First-principles data

Compound; System; Method; Remark; Result
bcc W Σ3 (111)[1-10] symmetric tilt GB with S at the boundary; at interstitial sites, 5.75 atoms nm⁻² of solute; LAK + Landauer transport; "the same calculation in r2SCAN missed its lab check on pure metals' clean boundaries; the solute changed the boundary's structure; the functionals differ widely on the added resistance; may not be converged"; "additional specific resistance due to the solute 0.34 fΩ m²; AR 2.02 fΩ m²; mean reflection coefficient for electrons 59.8 %; Landauer conductance per unit area 0.2964 ×10¹⁵ S/m²"
interstitial S at the asymmetric 52.2° grain boundary (3 -4 0)/(2 -11 10) (Σ75) in bcc Mo; site ranked 67 of 93 from the most stable by a learned potential, 0.67 solute atoms per nm²; PBEsol + Landauer transport; the same calculation in r2SCAN missed its lab check on pure metals' clean boundaries; "additional specific resistance due to the solute 0.044 fΩ m²; AR 0.950 fΩ m²; mean electron reflection probability for incidence from the (3 -4 0) grain 53.9 %; mean electron reflection probability for incidence from the (2 -11 10) grain 53.3 %; Landauer conductance per unit area 0.5641 ×10¹⁵ S/m²"
chlorine at the Σ7 twist grain boundary on the (0001) plane of hcp ruthenium; on Ru sites, solute coverage 0.75 atoms/nm²; PBEsol + Landauer transport; "the same calculation in r2SCAN missed its lab check on pure metals' clean boundaries; may not be converged"; "additional specific resistance due to the solute -0.022 fΩ m²; AR 0.603 fΩ m²; mean reflection coefficient for electrons 50.3 %; Landauer conductance per unit area 0.8336 ×10¹⁵ S/m²"
magnesium-containing Σ = 3 (111)[1-10] symmetrical tilt (coherent twin) boundary in face-centred cubic Ir; on Ir sites, solute coverage 3.12 atoms/nm²; PBEsol+SOC + Landauer transport; "the same calculation in r2SCAN missed its lab check on pure metals' clean boundaries; may not be converged"; "additional specific resistance due to the solute 0.283 fΩ m²; AR 0.421 fΩ m²; mean reflection coefficient for electrons 43.3 %; Landauer conductance per unit area 1.029 ×10¹⁵ S/m²"
Ti at the Σ5 (310)[001] symmetric tilt grain boundary in fcc Cu; substituting for Cu, 1.24 solute atoms per nm²; r2SCAN + Landauer transport; "this method missed its lab check on pure metals' clean boundaries; what a magnetic solute adds depends strongly on the functional; the functionals differ on the solute's moment; may not be converged"; "additional specific resistance due to the solute 0.146 fΩ m²; AR 0.299 fΩ m²; mean reflection coefficient for electrons 25.5 %; Landauer conductance per unit area 0.8532 ×10¹⁵ S/m²"
interstitial F at the Σ3 (112)[1-10] symmetric tilt grain boundary in L12 Al3Sc; with 0.61 solute atoms per square nanometre; PBEsol + Landauer transport; "the same calculation in r2SCAN missed its lab check on pure metals' clean boundaries; may not be converged"; "additional specific resistance due to the solute 0 fΩ m²; AR 1.74 fΩ m²; mean reflection coefficient for electrons 49.5 %; Landauer conductance per unit area 0.2851 ×10¹⁵ S/m²"
substitutional W on the Ni site of the Σ9(221)[1-10] symmetric tilt grain boundary in CsCl-type NiAl; with 4.06 solute atoms per square nanometre; LAK + Landauer transport; "the same calculation in r2SCAN missed its lab check on pure metals' clean boundaries; a lower structure may exist; may not be converged"; "additional specific resistance due to the solute 0.24 fΩ m²; AR 1.42 fΩ m²; mean reflection coefficient for electrons 60.1 %; Landauer conductance per unit area 0.4230 ×10¹⁵ S/m²"
Ti substituting for Co at the Σ9 (221)[1-10] symmetric tilt grain boundary of fluorite CoSi2; with 0.79 solute atoms per square nanometre; r2SCAN + Landauer transport; "this method missed its lab check on pure metals' clean boundaries; may not be converged"; "additional specific resistance due to the solute 0.37 fΩ m²; AR 2.35 fΩ m²; mean reflection coefficient for electrons 65.6 %; Landauer conductance per unit area 0.2791 ×10¹⁵ S/m²"
F at the Σ11 [1-10] symmetric tilt grain boundary with (113) boundary plane in fcc Al; on Al sites, solute coverage 2.52 atoms/nm²; LAK + Landauer transport; "the same calculation in r2SCAN missed its lab check on pure metals' clean boundaries; may not be converged"; "additional specific resistance due to the solute 0.139 fΩ m²; AR 0.499 fΩ m²; mean reflection coefficient for electrons 41.4 %; Landauer conductance per unit area 0.8281 ×10¹⁵ S/m²"
Ti-for-Ru substitution at the Σ7 [-111] (321) symmetrical tilt GB of RuAl (CsCl prototype); with 3.0 solute atoms per square nanometre; PBEsol + Landauer transport; "the same calculation in r2SCAN missed its lab check on pure metals' clean boundaries; the solute changed the boundary's structure; may not be converged"; "additional specific resistance due to the solute 0.36 fΩ m²; AR 1.42 fΩ m²; mean reflection coefficient for electrons 66.1 %; Landauer conductance per unit area 0.4641 ×10¹⁵ S/m²"